DFT results

crystal	case	theory	remark	quadrupole coupling C_Q of ⁶⁷Zn [MHz]	field-gradient asymmetry η
amorphous InGaZnO4 (cooled at 270 K/ps)	Zn atom (bonded to 4 O at 1.93 to 1.97 Å), defect-free, quenched sample 1	r²SCAN	such values missed their lab check; a learned potential made the glass	16.6	0.28